Computed values

SnNpK2O6 (space group Fm-3m) was studied in r2SCAN+U, where its magnetic moment per atom equals 0.00 μ_B/atom.